We ran vdW-DF-C09 on GeMg₃O₄ (R3̄m) and found that its calculated direct band gap is 2.548 eV.